DFT results

According to r²SCAN, the neutral Hf vacancy (V(Hf)) in HfSe (No. 194) (Se-rich environment, 36 atoms per supercell) has a formation energy of -1.86 eV. According to GGA-PBEsol, PbSi7C2 (No. 8) (remark: doubtful: it relaxed to a cell whose proportions differ from the given one's by over 8%) has a calculated band gap of 0.00 eV. According to r²SCAN, ZnCd2MgTe4 (No. 25) has a lattice constant a of 4.531 Å, a lattice constant b of 9.097 Å and a lattice constant c of 6.427 Å. At the r²SCAN level, Hf4NiPd7Sn4 (P-43m) shows a formation energy of -0.67 eV per atom. According to HSE, PdFe3Mn2 (No. 12) has a density of states within about 0.2 eV of the Fermi level of 0.491 states/eV per atom, a spin polarisation near the Fermi level of -57.44 % and a largest spin moment on one atom of 3.658 μB. According to GGA-PBEsol, cadmium oxide (10-10) (No. 176) (4.9 Å thick film) has a work function of 4.53 eV. At the r²SCAN+D3(BJ) level, a nanosheet of Bi2Sb2S3Te3 (No. 10) (1-layer-thick film) shows a formation energy of -0.22 eV per atom. At the GGA-PBEsol level, Ni8TiHf (No. 83) shows a bulk modulus of 206 GPa. According to r²SCAN, RbICl (No. 63) (remark: doubtful: the cell and its end members may not have kept one structure) has an energy of mixing from RbCl2 and RbI2 in the I4/mmm structure of -14.56 meV/atom. At the OFR2 level, Fe2ScBa3O9 (No. 164) shows a density of states within about 0.4 eV of the Fermi level of 0.241 states/eV per atom, a spin polarisation near the Fermi level of 17.64 % and a largest spin moment on one atom of 2.758 μB. According to MS0, ytterbium nickel borocarbide (100) (No. 139) (6.9 Å thick film) has a density of states within about 0.2 eV of the Fermi level of 0.300 states/eV per atom. According to DFT-LDA, Co2MgB2 (No. 139) has a density of states within about 0.4 eV of the Fermi level of 0.346 states/eV per atom. At the GGA-PBEsol level, cobalt phosphosulfide (010) (No. 14) (8.0 Å thick film) shows a calculated band gap of 0.00 eV. As measured, bulk CoPS (pyrite-type derivative, tetragonal) has a band gap of 0.4 eV (298 K). According to GGA-PBEsol, In at the Cu position (In(Cu)) in Cu2MnMgS4 (No. 121) (1 out of 8) has a density of states within about 0.4 eV of the Fermi level of 0.349 states/eV per atom, a spin polarisation near the Fermi level of 89.49 %, a net spin moment of the cell of 14 μB and a largest spin moment on one atom of 3.293 μB. According to GGA-PBEsol, the (100) surface of BaYNO (Pca21) (10.7 Å film) has a calculated smallest direct gap of 1.194 eV. According to MS-B86bl, Sn4Ga3MgSr2 (No. 115) has a density of states within about 0.4 eV of the Fermi level of 0.375 states/eV per atom.